Computed values

We ran a mean-field microkinetic model on rev-vdW-DF2 (worse than guessing on published processes) on thermal atomic layer deposition of Mo₂N from MoO₂Br₂ followed by NH₃ and then H₂ on the Mo/N-terminated (001) surface of β-Mo₂N (doses: 10 Pa for 2 s then 100 Pa for 10 s then 100 Pa for 10 s, with 5 s purges) (remark: this model missed its lab check; the model lacks some of a nitride's states, so a lack of growth may be false; saturation is unsure, as dense layers rebuild the surface; by-products leave only because the model's crowding weakens their binding; self-limited growth, off the film's composition) and found that its net number of Mo atoms deposited per unit area per cycle at 400 °C is 1.8 atoms/nm² and its net number of N atoms deposited per unit area per cycle at 400 °C is 1.8 atoms/nm².

We ran a mean-field microkinetic model on RPBE//rev-vdW-DF2 (worse than guessing on published processes) on the Mo₅Si₃ film grown by thermal ALD from sequential MoCl₄ and Si₃H₈ exposures, in that order, on Si-terminated Mo₅Si₃(110) (doses: 10 Pa for 2 s then 100 Pa for 10 s, with 5 s purges) (remark: this model missed its lab check; some by-products' volatility is assumed; no growth of Mo5Si3; that may be false, as this functional puts deposition too far uphill) and found that its net number of Mo atoms deposited per unit area per cycle at 100 °C is 0.00 atoms/nm², its net number of Si atoms deposited per unit area per cycle at 100 °C is 0.00 atoms/nm², its net number of Mo atoms deposited per unit area per cycle at 200 °C is 0.00 atoms/nm² and its net number of Si atoms deposited per unit area per cycle at 200 °C is 0.00 atoms/nm².

We ran a mean-field microkinetic model on rev-vdW-DF2 (worse than guessing on published processes) on thermal ALD of MoSi2 on Si-terminated hexagonal MoSi2(10-11) from Mo(N(CH3)2)4, then SiH3N(CH3)2 (doses: 10 Pa for 2 s then 100 Pa for 10 s, with 5 s purges) (remark: this model missed its lab check; growth from the precursor alone may be false; the model has no sink for the precursor's carbon, so any that stays limits growth; saturation is unsure, as dense layers rebuild the surface; unlimited, CVD-like growth from an endless supply of gas, off the film's composition, with solid C favoured; the precursor alone deposits more if its residues can form a compound; the cycles swing, perhaps falsely, and their mean is taken) and found that its net number of Mo atoms deposited per unit area per cycle at 400 °C is 140 atoms/nm² and its net number of Si atoms deposited per unit area per cycle at 400 °C is 4.4 atoms/nm².

We ran a mean-field microkinetic model on rev-vdW-DF2 (worse than guessing on published processes) on the MoCp2H2/CH₃OH thermal ALD process for Mo on Mo(111) (doses: 10 Pa for 2 s then 100 Pa for 10 s, with 5 s purges) (remark: this model missed its lab check; the precursor already loosens a ligand as it lands; the model has no sink for the precursor's carbon, so any that stays limits growth; no growth of Mo, with solid C favoured; that may be false, as this functional puts deposition too far uphill) and found that its net number of Mo atoms deposited per unit area per cycle at 100 °C is 0.00 atoms/nm², its net number of Mo atoms deposited per unit area per cycle at 200 °C is 0.00 atoms/nm², its net number of Mo atoms deposited per unit area per cycle at 300 °C is 0.00 atoms/nm² and its net number of Mo atoms deposited per unit area per cycle at 400 °C is 0.00 atoms/nm².